An O atom (bonded to 3 In and 1 Ga; 2.72 Å from the defect) at an O vacancy holding two H (charge +2; as one H on metal and a hydroxyl; the missing O was bonded to 2 In and 1 Ga; nearest metals In at 2.0 Å, In at 2.1 Å, Ga at 2.8 Å, Ga at 3.0 Å and Ga at 3.4 Å) in amorphous mixed oxide of indium, gallium and zinc in the atomic proportions 3:2:1 was studied in DFT (r2SCAN) (remark: not checked against measurements; a learned potential made the glass; without the cell's charged background, about 0.2 eV higher per unit of positive charge; with the core hole its sign may differ), where its initial-state O 1s core-level binding energy shift relative to the O average in the defect-free film equals -0.16 eV and its defect-induced initial-state shift in the O 1s binding energy of the same atom equals 0.08 eV.